Crystal & Space group & System & Theory & Remark & Result \\
\hline
HfCo$_2$Ga$_5$ & I4/mmm, No. 139 & (100) slab, d$_{slab}$ = 7.8 Å & r2SCAN meta-GGA & - & net magnetization 0.20 μ_B/atom \\
B-type yttrium oxide & - & Ge$_{O}$ center (site 3 of 5), 1 out of 27 & r2SCAN meta-GGA & - & cell spin magnetic moment 2 Bohr magnetons; largest on-site spin moment 0.753 Bohr magnetons \\
Rb$_2$AgNiF$_6$ & Fm-3m, No. 225 & (110) slab, d$_{slab}$ = 8.9 Å & PBEsol+DMFT & - & largest local d moment surviving at long times in the paramagnet 1.824 Bohr magnetons; largest unscreened (instantaneous) d-shell local moment 1.880 Bohr magnetons \\
In3AlGaPAs4 & C2 & - & GAM & doubtful: it includes the strain energy of another functional's geometry & ΔH$_f$ -0.05 eV atom⁻¹ \\
SrZnSi & P63/mmc & - & DFT-LDA & - & calculated VBM–CBM gap 0.00 eV \\
CeNi$_9$Si$_2$ & I4$_1$/amd, No. 141 & Ni$_{Si}^{0}$ center, 24 atoms per supercell & r2SCAN meta-GGA & - & average nearest-neighbor outward relaxation at the defect site 0.016 Å; maximum atomic displacement in the host lattice 0.081 Å \\
TaNbRu$_5$Co & P4/mmm, No. 123 & Pt$_{Co}$ center, 1 out of 4 & BEEF-vdW & - & average DOS within approximately ±0.4 eV of the Fermi level 1.068 states/eV per atom \\
RbNa$_2$SbO$_4$ & I-42m, No. 121 & - & HSE06 hybrid DFT & - & ΔH$_f$ -1.59 eV atom⁻¹ \\
Mg$_4$Rh$_3$Cu & I4/mmm, No. 139 & - & HSE06 hybrid DFT & - & calculated VBM–CBM gap 0.00 eV \\
ordered Ta$_{0.875}$Nb$_{0.125}$ & I4/mmm, No. 139 & Zr$_{Ta}$ center (site 1 of 3), 14.3% Zr substitution & r2SCAN+rVV10+SOC & - & average DOS within approximately ±0.4 eV of the Fermi level 1.349 states/eV per atom \\
HPN$_2$ & P2$_1$2$_1$2$_1$, No. 19 & - & HISS & - & calculated lowest direct band-gap energy E$_{dir}$ 7.082 eV \\
Fe$_2$AlSi & P4/mmm, No. 123 & Co$_{Fe}$ center, 1 out of 16 & DFT (PBEsol) & - & average DOS within approximately ±0.4 eV of the Fermi level 0.807 states/eV per atom \\